First-principles data

[DFT-r2SCAN] ScMg3Pd12 (space group P4/mmm): real part of the dielectric constant at a wavelength of 633 nm = 0.32, imaginary part of the dielectric constant at a wavelength of 633 nm = 19
[DFT-r2SCAN] Mg5Ga3 (space group Cmmm): real part of the dielectric constant at a wavelength of 633 nm = -26, imaginary part of the dielectric constant at a wavelength of 633 nm = 27
[DFT-r2SCAN] MgTi2Pt2 (space group P4/mbm): real part of the dielectric constant at a wavelength of 633 nm = -0.74, imaginary part of the dielectric constant at a wavelength of 633 nm = 23
[DFT-r2SCAN] Hf2Rh5Ir (space group Pbam): real part of the dielectric constant at a wavelength of 633 nm = -11, imaginary part of the dielectric constant at a wavelength of 633 nm = 22